First-principles data

crystal  symmetry  case  method  remark  result
Al<sub>3</sub>Ru<sub>2</sub>  I4/mmm, #139  Cu<sub>Al</sub>, the lowest of the inequivalent sites, rich limits set by the pure elements or spontaneous vacancies, ignoring other compounds  r²SCAN  not checked against measurements  solution energy (Ru-rich, Cu from bulk Cu) 0.57 eV; solution energy (Al-rich, Cu from bulk Cu) 1.84 eV
amorphous In-Zn oxide (In:Zn = 2:1)  -  In atom (bonded to 5 O; to 6 O without the defect; 3.80 Å from the defect) at interstitial H (charge -1; as a hydroxyl; nearest metals Zn at 2.5 Å, In at 2.6 Å, In at 2.6 Å, Zn at 2.7 Å and In at 2.9 Å)  LAK on r2SCAN geometries  such values missed their lab check, which had only other elements; a learned potential made the glass; it may ionize in a larger cell; metals trap two of the electrons, and in HSE06 such forms are almost never as stable as charge +1; includes a lasting rearrangement of the glass  quadrupole coupling C_Q of ¹¹⁵In 180 MHz
gallium zinc oxide (amorphous, 2 Ga per 1 Zn)  -  Ga atom (bonded to 4 O; 3.61 Å from the defect) at an O vacancy holding one H (charge -1; as H on metal; the missing O was bonded to 2 Ga and 1 Zn; nearest metals Ga at 1.7 Å, Zn at 2.0 Å, Ga at 2.5 Å, Zn at 3.0 Å and Ga at 3.1 Å)  HSE06 on r2SCAN geometries  such values missed their lab check; a learned potential made the glass; metals trap two of the electrons; the sign means little, as η is near 1  quadrupole coupling C_Q of ⁷¹Ga 11.1 MHz
O vacancy with added H and F near the a-SiO<sub>2</sub>/a-InGaZnO<sub>4</sub> interface  -  2.2 Å into the amorphous InGaZnO4 from interface 1  r²SCAN  one site in one model; a lower structure may be missing; not checked against measurements  passivation reaction energy (negative if exothermic) exchanging atoms with H2 molecules and F2 molecules (Fermi level at mid-gap of amorphous InGaZnO4) -5.34 eV; passivation reaction energy (negative if exothermic) from HF (Fermi level at mid-gap of amorphous InGaZnO4) -2.52 eV
alpha-Al<sub>2</sub>O<sub>3</sub>  R-3c, #167  Y<sub>Al</sub>–V<sub>O</sub> complex, net spin 0 μB at charge +2 and 1 μB at charge +1, in a metastable form at charge +1  HISS  such barriers missed their lab check, and real ones can be far lower  classical capture barrier from the configuration-coordinate curves (electron capture at charge +2) 2.46 eV; Marcus capture barrier (electron capture at charge +2) 1.96 eV; classical capture barrier from the configuration-coordinate curves (hole capture at charge +1) 1.43 eV; Marcus capture barrier (hole capture at charge +1) 1.30 eV
clean Cu<sub>2</sub>O(111)  -  C atom (in C5H8N2; bonded to H, C and N; one of 2 alike) of reacted 1,3-dimethylimidazol-2-ylidene (turned into C5H8N2O (with O from the slab, with no bond to the surface)), coverage 0.81 per nm²  r2SCAN ΔSCF on r2SCAN+rVV10 geometries  its lab check passed, but had no case like this; another termination may be more stable; the surface is metastable, as it has a lower form; includes a rearrangement of the slab; other products may be lower; less sure, as electrons probably drifted into a level that the hole pulls down  core-level C 1s binding energy (from the vacuum level of the adsorbate-free surface, calibrated to one measured line) 291.36 eV
Si cluster model Si(SiH<sub>3</sub>)<sub>3</sub>-H undergoing Si-H oxidation by aqueous HO<sub>2</sub>⁻  -  2 further explicit waters, etchant at 1 mol/L, multistep oxidation  ωB97M-V/SMD//B3LYP-D4  this method missed its lab check; probably too high, as this functional overestimates saddles with a long O-O bond  electronic energy of the second transition state relative to the separated reactants (H-O forms, Si-H breaks, O-O breaks and H transfer) 44.2 kJ/mol
gallium zinc oxide (amorphous, 5 Ga per 1 Zn)  -  Ga atom (bonded to 5 O; to 4 O without the defect; 2.52 Å from the defect) at interstitial H (charge -1; as a hydroxyl; nearest metals Ga at 2.5 Å, Ga at 2.5 Å, Ga at 2.5 Å, Zn at 2.6 Å and Ga at 3.2 Å)  LAK on r2SCAN geometries  such values missed their lab check; a learned potential made the glass; metals trap two of the electrons  quadrupole coupling C_Q of ⁷¹Ga 19.0 MHz
the aqueous cleavage of the Si-Si bond of SiF3-SiH(SiH3)2 (a cluster model of silicon) by OH⁻  -  3 further explicit waters, etchant at 1 mol/L, associative path  LC-ωPBE-D3(BJ)/SMD//B3LYP-D4  this method missed its lab check  Gibbs energy barrier at 25 °C (largest rise from the reactants or any minimum reached first) 70.9 kJ/mol; log10 of the Eyring rate per bond in s⁻¹ (25 °C, 1 mol/L of etchant) 0.4
added hydrogen atom in amorphous Ta<sub>75</sub>Si<sub>25</sub>  -  in one cell, at the highest saddle of the easiest endless path, with nearby atoms Ta 1.84, Ta 1.86, Ta 1.86 Å away  r²SCAN  a learned potential made the glass  imaginary vibrational frequency of H in the fixed host (lowest of three modes) 834 cm⁻¹; vibrational frequency of H in the fixed host (middle of three modes) 1565 cm⁻¹; vibrational frequency of H in the fixed host (highest of three modes) 1858 cm⁻¹
HfSiO4  I41/amd  Zn on Hf's site, charge -1, spin 1/2, about Cs symmetry, nucleus: O with 1 Si at 1.67 Å and 1 Hf at 2.16 Å, with the most spin  PBEsol on HSE06 geometries  this charge is never the stable one  isotropic ¹⁷O hyperfine coupling a -21.4 MHz; axial ¹⁷O hyperfine coupling b (A∥ = a + 2b) -73.6 MHz; quadrupole coupling eQVzz/h of ¹⁷O -7.19 MHz; net spin on the atom (in its Voronoi cell) 0.482 electrons
diffusion of subsurface F toward the Pd(111) surface  -  the most weakly bound atom of an adsorbed layer of 10.1 F atoms/nm² (6 per cell), with the others left on the surface, from its most stable site up to 2.15 Å deep to that on the surface  r2SCAN+rVV10 on rescaled rev-vdW-DF2 geometries  not checked against measurements; a host atom moved far off its site; metastable, as a structure with a displaced host atom lies lower; the saddle leads to a state with a displaced host atom; not the effective barrier, as the route passes a lower minimum that would trap the atom  energy of the saddle point relative to the starting site (without zero-point energy) 0.09 eV